{"formula": "Mg3CdTe4", "sg": "P-43m", "case": "interstitial N, an ordered alloy", "xc": "DD-RSH-CAM", "remark": "a lower state may be missing; this method missed its lab check", "highest stable charge state [e]": 2, "lowest stable charge state [e]": -3}
{"formula": "Aurivillius-phase SrBi2Ta2O9", "sg": "Cmc21", "case": "Er on Bi's site", "xc": "r²SCAN with HSE06 band edges", "remark": "the carriers may be the host's own; a charge may not be stable", "highest stable charge state [e]": 4}